First-principles data

BaTiO3 in its perovskite form, (001) film at +3% biaxial strain, space group Amm2
functional: PBEsol
remark: not checked against measurements
lowest zone-center optical phonon frequency of the 20-atom cell without LO-TO splitting: 94 cm⁻¹
maximum optical phonon frequency at Γ (20-atom cell, LO–TO splitting neglected): 769 cm⁻¹

Si(100)-2×1:H, with a single H on every dimer atom, reaction BuSH → SBu* + H* (by S-H scission, opening one of the surface's Si-Si bonds; BuSH = butanethiol), simulation cell cross-section 1.18 nm²
functional: HSE06-D3(BJ)//r2SCAN+rVV10
remark: not checked against measurements
adsorbed-product state energy with respect to the isolated reactants: -0.91 eV

single N-for-Ir substitution 3.5 Å under the terminating Si plane of IrSi(011), c > a > b cell setting, N does not stay on the site when relaxed
functional: BEEF-vdW on rescaled rev-vdW-DF2 geometries
remark: the same calculation in rev-vdW-DF2 missed its lab check on pure metals; a whole plane shifted sideways, so it may depend on the slab's size
substitutional incorporation energy (N source: gaseous NH3 minus 3/2 H2, Ir sink: crystalline Ir): 2.81 eV

interstitial O in a stack of monoclinic HfO2(010) between W(110) electrodes with 5.6 more O per nm², 3.5 Å inside the electrode from interface 1, 9.4×10¹³ per cm²
functional: HSE06
remark: one site in one model
net atomic charge of O from Bader analysis: -1.36 e

gallium zinc oxide (amorphous, 2 Ga per 1 Zn), Zn atom (neighbours O at 1.98, 1.99, 2.12, 2.12 and 2.27 Å; nearest metal Zn at 2.85 Å; 2.8 Å from the defect) at interstitial H (charge 0; as H on metal; nearest metals Zn at 1.7 Å, Ga at 1.9 Å, Ga at 2.6 Å, Zn at 2.8 Å and Ga at 3.4 Å)
functional: r²SCAN
remark: a learned potential made the glass; the structure isn't a minimum in HSE06; the isotropic part lacks core polarization; this form is never the stable one in HSE06
contact hyperfine coupling to the Zn-67 nucleus: -5.6 MHz
principal ⁶⁷Zn HFCC (smallest in magnitude): -5.4 MHz
⁶⁷Zn hyperfine principal value (intermediate in magnitude): -5.6 MHz
largest-magnitude principal value of the ⁶⁷Zn hyperfine tensor: -5.9 MHz

WO3 (tungsten(VI) oxide) (space group P21/c), point defect Ta_i, using elemental reference phases for the atomic chemical potentials
functional: rev-vdW-DF2 with HSE06 band edges
remark: a lower state may be missing; an unsure finite-size correction; not checked against measurements
defect formation energy E^f for a mid-gap Fermi level: -9.05 eV
defect charge state q (E_F at midgap): 5 e

monoclinic hafnia (space group P21/c), point defect Si_Hf, net spin moment: 1 μB for charge +1, 0 μB for charge 0
functional: r²SCAN
generalized coordinate change ΔQ, charge states +1/0: 3.04 amu^½ Å
largest atom displacement on changing charge state, +1/0: 0.25 angstrom

the gas-phase protolysis SiH2Cl2 + CH3CH(CH3)OH → SiH2ClOCH(CH3)2 + HCl
functional: transition-state theory with Eckart tunneling on PBE0-D3(BJ)//ωB97X-D3(BJ)
remark: the same calculation in ωB97M-V missed its lab check on rates
log10 rate constant (cm3 molecule-1 s-1, 100 °C, high-P limit): -18.9
log10 rate constant (cm3 molecule-1 s-1, 200 °C, high-P limit): -18.1
log10 rate constant (cm3 molecule-1 s-1, 300 °C, high-P limit): -17.6
log10 rate constant (cm3 molecule-1 s-1, 400 °C, high-P limit): -17.3

gas-phase dissociation InH(OtBu) → In(OtBu) + H
functional: PBE0-D3(BJ)//ωB97X-D3(BJ)
remark: not checked against measurements
energy required to break the bond at T = 0 K: 0.89 eV

gaseous MoH2Cl2, name: dichlorodihydridomolybdenum
functional: ωB97X-D3(BJ)
distance between the central Mo atom and a coordinating H atom: 1.671 angstrom
distance between the central Mo atom and a coordinating Cl atom: 2.225 angstrom
Cl-Mo-Cl bond angle: 122 °
Cl–Mo–H angle: 108 °
H-Mo-H bond angle: 101 °

dissociative electron ionisation of an isolated SiHCl molecule into SiH⁺, atomic chlorine and 2 outgoing electrons
functional: PBE0-D3(BJ)//ωB97X-D3(BJ)
remark: not checked against measurements
0 K thermochemical threshold energy: 12.46 eV

RhZn (space group Pm-3m), averaged over orientations, single crystal with fully diffuse surfaces
functional: r2SCAN + a Boltzmann size-effect model
remark: not checked against measurements; its bulk resistivity comes from a calculation that missed its lab check
film resistivity ρ at t = 5 nm, T = 295 K: 11.1 uOhm cm
film resistivity ρ at t = 10 nm, T = 295 K: 7.97 uOhm cm
film resistivity ρ at t = 20 nm, T = 295 K: 6.23 uOhm cm
film resistivity ρ at t = 50 nm, T = 295 K: 5.12 uOhm cm

inward diffusion of H at the ferromagnetic Co(0001) surface, 2.1 × 10¹⁴ H atoms/cm², from the preferred subsurface site in the top 2.15 Å to the preferred site 2.15–4.3 Å deep, tunneling not included
functional: rev-vdW-DF2 + harmonic transition-state theory
base-10 logarithm of the rate constant in s⁻¹ at 200 °C: 7.1
base-10 logarithm of the rate constant in s⁻¹ at 300 °C: 8.2
base-10 logarithm of the rate constant in s⁻¹ at 400 °C: 8.9

(Sb + N)-doped rutile TiO2 (8-f.u. cell, 1 Ti replaced with Sb, 1 O replaced with N), most stable configuration found, fully relaxed cell, orthorhombic Imm2, parent rutile axes with a ≤ b, monodomain, constant strain, T = 0 K
functional: PBEsol
remark: the same calculation in r2SCAN+rVV10 missed its lab check; functionals disagree on how polar it is; the cell is polar, so this may be a frozen ferroelectric's response; undoped rutile TiO2 comes out much too soft
differential permittivity along c averaged over fields from −1 to +1 MV/cm: 195
induced dipole moment per unit volume along c in a 1 MV/cm field: 17.16 μC cm⁻²
dielectric energy density at an applied field of 1 MV/cm in the c direction: 7.66 J/cm³

WO3 (amorphous, OH: 4.1 nm⁻², W native oxide model) vs SiO2 (amorphous, OH: 4.1 nm⁻²), initial uptake of tricarbonyl(trimethylenemethane)ruthenium after the inhibitor (dimethylamino)trimethylsilane (100 Pa; a layer with a one-molecule gap in each cell wherever it stays), 10 Pa precursor partial pressure
functional: transition-state theory on optB88-vdW//r2SCAN+rVV10 (no better than guessing on published processes)
remark: r2SCAN+rVV10 missed its lab check on sticking probabilities; first steps on ideal surfaces, not a film's selectivity; one patch of a glass that a learned potential made; the reference surface relaxed to a lower form; the slab has a lower form; this approach missed its lab check on selectivity; uptake on SiO2 is rough; uptake on oxidised W is rough
base-10 logarithm of the oxidized-W-to-SiO2 uptake rate ratio at 150 °C: 2.7

gas-phase reaction SiCl3OCH(CH2N(CH3)2)(CH3) → CH3CHCHN(CH3)CH3 + SiCl3OH
functional: transition-state theory on CCSD(T)//PBE0-D3(BJ) with Lindemann falloff
remark: the same calculation in ωB97M-V missed its lab check on main-group rates
log10(k/s⁻¹) at 300 °C and 100 Pa N2: -7.4